Simulation summary

r²SCAN+rVV10 run on Sr2Mg17 (R-3m) finished: E_form = -0.05 eV/atom
r²SCAN run on Ti3AlB4 (Pmmm) finished: average volume per atom = 10.2 A^3/atom
r²SCAN+U run on ThTi2O6 (C2/m) finished: G = 70 GPa, Young's modulus (Y) = 183 GPa
r²SCAN run on Fe2Ir3(0001) surface (R-3m) finished: work function Φ = 5.32 eV
r²SCAN run on Na2AuBi (Cmcm) finished: magnetic moment per atom = 0.00 μB per atom
HSE06 run on Ba3In2(AsO4)4 (P21/c) finished: calculated minimum direct band gap = 5.01 eV, bandgap calculated with spin–orbit coupling (SOC) = 5.01 eV, mass density = 5.23 g/cm³, signed distance to the hull of all other phases (positive above) = -21 meV atom⁻¹
r²SCAN run on Ti2PtN (Cmcm), dilute limit of B doping finished: E_sol(B_N) = 0.23 eV, ΔH_sol(B on N site) at saturation = 1.43 eV, volume change per B atom substituting for N = 4.3 Å³
r²SCAN run on Mn3Al2Ge (Cmmm), neutral Mn vacancy, Mn-rich finished: E_form = 0.70 eV
r²SCAN run on Ru4Ir3 (P63/m), (12-30) surface finished: work function Φ = 5.08 eV
HSEsol run on Rb16K7AgRh8Cl48 (P-3m1) finished: calculated band-gap energy = 3.47 eV
the study of a defect in HSE06 (in r²SCAN's lattice) run on cassiterite (tin(IV) oxide), Cr substitutional on Sn finished: HSE06 donor ionization energy = 2.38 eV, EA − E_VBM of the defect (HSE06) = 1.66 eV, deepest defect transition level measured from the nearer of the VBM and CBM (HSE06) = 1.18 eV
r²SCAN run on Mg2IrO4 (C2221), (100) surface finished: surface energy σ = 1.52 J/m^2
r²SCAN+rVV10 run on γ-trititanium pentaoxide finished: E_form = -3.28 eV/atom [measured: Ti3O5 (monoclinic, C2/m): formation enthalpy = -2461 kJ/mol (298 K)]
r²SCAN+U run on Sr4CuFe3O12 (Im-3m) finished: G = 87 GPa, Young's modulus (Y) = 218 GPa
HSE06 run on Gd8MnAl7O24 (P-1) finished: average volume per atom = 10.5 A^3/atom
r²SCAN+rVV10 run on olivine-type Mg2GeSe4 finished: mass density = 4.38 g/cm³, signed distance to the hull of all other phases (positive above) = -21 meV atom⁻¹, cohesive energy = 3.63 eV/atom